Computed values

Formula & Space group & Functional & Result \\
\hline
DyTc2 & P63/mmc & r²SCAN & product of resistivity and electron mean free path along the least favourable axis 13.9 ×10⁻¹⁶ Ω m² \\
tetragonal Hf₃Si & I4/mmm & r²SCAN & elastic stiffness constant C11 161 GPa; elastic stiffness constant C12 145 GPa; elastic stiffness constant C13 67.4 GPa; elastic stiffness constant C33 224 GPa; elastic stiffness constant C44 83.9 GPa; elastic stiffness constant C66 113 GPa \\
orthorhombic Hf₃Pd₄Zn₄ & Immm & r²SCAN & formation enthalpy -0.49 eV/atom \\
tetragonal Sc₂TiRh₅B₂ & P4/mbm & r²SCAN & mean atoms-in-molecules (AIM) basin volume for Sc 9.8 Å3; mean atoms-in-molecules (AIM) basin volume for Ti 9.4 Å3; mean atoms-in-molecules (AIM) basin volume for Rh 17.9 Å3; mean atoms-in-molecules (AIM) basin volume for B 7.7 Å3 \\